First-principles data

AgCuO (space group P4$_{3}$22), (100) surface plane, film thickness 13.2 Å by DFT (PBEsol) (remark: doubtful: the gap is so narrow that the bands may be crossed or inverted) -> calculated direct band gap 0.051 eV
ordered Ga$_{0.4}$Al$_{0.6}$As$_{0.6}$Sb$_{0.4}$ (space group P1), neutral antisite Al on the Sb sublattice (Al$_\text{Sb}$) (next to 4 Ga), calculated in a cell of 30 atoms by DFT (PBEsol) -> mean radial shift ⟨Δr⟩ of the defect's first neighbours (negative if inward) -0.125 Å, largest displacement magnitude among host-lattice atoms 0.153 Å
bulk Janus 3R-MoSSe, ultrathin sheet, 4-layer by PBE+D3(BJ) (remark: doubtful) -> electron work function 3.59 eV
HfTiN (space group Cmmm) by MACE-MPA-0 (machine-learned potential) -> softest optical mode frequency at q = 0 (negative if unstable) 63.17 cm⁻¹
CrNbC$_{2}$ (space group P-6m2) by MACE-MPA-0 (machine-learned potential) -> cell volume per atom 10.0 Å³ per atom
NbSi$_{2}$, (0001) surface slab, approximately 9 Å thick, with Mo on the outermost Nb sites by DFT (PBE) -> density of states N(E) averaged over approximately E$_{F}$ ± 0.2 eV 0.642 states/eV per atom
orthorhombic MgSiN$_{2}$ (space group Pna2$_{1}$), neutral Si vacancy (V$_\text{Si}$), calculated in a cell of 32 atoms by DFT (LDA) -> total spin moment m$_{s}$ of the cell 3.999 μ_B, highest spin magnetic moment among all atomic sites 0.797 μ_B
MgHgSeTe (space group R3m), (11-20) surface, 6.7 Å film by DFT (r2SCAN) -> electron affinity (EA) 3.79 eV
BN (space group P-6m2), ultrathin sheet, 1L by DFT (LDA) -> ΔE$_{f}$ -1.48 eV atom⁻¹
Si$_{6}$CGe$_{5}$ (space group Pmm2), neutral antisite C on the Si sublattice (C$_\text{Si}$) (site 4 of 4), calculated in a cell of 48 atoms by DFT (PBE) -> mean radial shift ⟨Δr⟩ of the defect's first neighbours (negative if inward) -0.303 Å, largest displacement magnitude among host-lattice atoms 0.311 Å
Co$_{2}$NiGe (space group Fm-3m), (110) surface plane, film thickness 4.0 Å by DFT (PBEsol) -> surface energy 1.95 J/m^2
GaAl$_{2}$As$_{3}$ (space group I-4m2), (100) surface plane, film thickness 8.0 Å by DFT (PBEsol) -> ionization potential (IP) 5.27 eV